Simulation summary

tetragonal erbium orthovanadate (ErVO₄) (I4₁/amd, no. 141), (110) facet, terminated by 2 O, with ErV beneath by DFT (r2SCAN) → outward shift δz of outer O atoms with respect to mid-slab 0.04 angstrom
monoclinic Ca₃LaIr (C2/m, no. 12), (11-1) facet, Ca-terminated, with Ca and CaLa beneath by DFT (r2SCAN) → outward shift δz of outer Ca atoms with respect to mid-slab 0.01 angstrom
zinc-blende GaSb (F-43m), (100) surface, ending in half a plane of Ga over Sb by r²SCAN+rVV10 → outward shift δz of outer Ga atoms with respect to mid-slab -1.29 angstrom
tetragonal Ti₄IrAg (P4/mmm, no. 123), (100) facet, terminated by half a plane of Ti₂Ag, with Ti₂Ir beneath by DFT (r2SCAN) → outward shift δz of outer Ti atoms with respect to mid-slab -0.09 angstrom, outward shift δz of outer Ag atoms with respect to mid-slab -0.03 angstrom
CuAlTeS (Cc), (010) surface, ending in Al over TeS by DFT (r2SCAN) → outward shift δz of outer Al atoms with respect to mid-slab -0.68 angstrom
tetragonal La₃Si₆N₁₁ (P4bm, no. 100), (110) facet, terminated by half a plane of La, with 2 N beneath by DFT (r2SCAN) → outward shift δz of outer La atoms with respect to mid-slab -0.22 angstrom
orthorhombic YGe₂ (Cmmm, no. 65), (110) facet, terminated by half a plane of Ge, with Ge and Ge beneath by DFT (r2SCAN) → outward shift δz of outer Ge atoms with respect to mid-slab -0.07 angstrom
Ni2FeGa (Fm-3m), (100) surface, ending in half a plane of FeGa over 2 Ni by DFT (r2SCAN) → outward shift δz of outer Fe atoms with respect to mid-slab -0.08 angstrom, outward shift δz of outer Ga atoms with respect to mid-slab -0.12 angstrom
hexagonal niobium disilicide, (10-11) facet, terminated by half a plane of Si, with Si beneath by DFT (r2SCAN) → outward shift δz of outer Si atoms with respect to mid-slab -0.22 angstrom
tetragonal Mg₄NiPt₃ (I4/mmm, no. 139), (101) facet, terminated by half a plane of Ni, with Mg beneath by DFT (r2SCAN) → outward shift δz of outer Ni atoms with respect to mid-slab -0.50 angstrom
trigonal Rb₃Sb₂Br₉ (P-3m1, no. 164), (10-11) facet, terminated by half a plane of Br, with RbBr beneath by r²SCAN+rVV10 → outward shift δz of outer Br atoms with respect to mid-slab -0.43 angstrom
triclinic RbZn₂(HPO₄)(PO₄) (P-1, no. 2), (001) facet, H-terminated, with O and PO beneath by DFT (r2SCAN) → outward shift δz of outer H atoms with respect to mid-slab 0.12 angstrom
orthorhombic ZrMnSi (Pnma, no. 62), (100) facet, Zr-terminated, with Mn beneath by DFT (r2SCAN) → outward shift δz of outer Zr atoms with respect to mid-slab -0.23 angstrom
fluorite-type platinum dialuminide, (110) facet, PtAl₂-terminated, with PtAl₂ beneath by DFT (r2SCAN) → outward shift δz of outer Pt atoms with respect to mid-slab -0.08 angstrom, outward shift δz of outer Al atoms with respect to mid-slab -0.10 angstrom
SrNi2Al9 (P6/mmm), (10-10) surface, ending in half a plane of SrAl over 2 Al by DFT (r2SCAN) → outward shift δz of outer Sr atoms with respect to mid-slab -0.15 angstrom, outward shift δz of outer Al atoms with respect to mid-slab 0.08 angstrom
triclinic iron pyroborate (Fe₂B₂O₅) (P-1, no. 2), (10-2) facet, O-terminated, with O and Fe₂B₂O beneath by r²SCAN+U → outward shift δz of outer O atoms with respect to mid-slab -0.15 angstrom